At the DFT-LDA level, thortveitite (Sc2Si2O7) (C2/m, no. 12) shows an energy of formation of -3.50 eV per atom.

According to r2SCAN+D3(BJ), hexagonal Li3As (P6/mmm, no. 191) (remark: doubtful: it includes the strain energy of another functional's geometry) has an energy of formation of -0.70 eV per atom. As measured, Li3As (P63/mmc) has a formation enthalpy of -340 kJ/mol, or -0.881 eV/atom.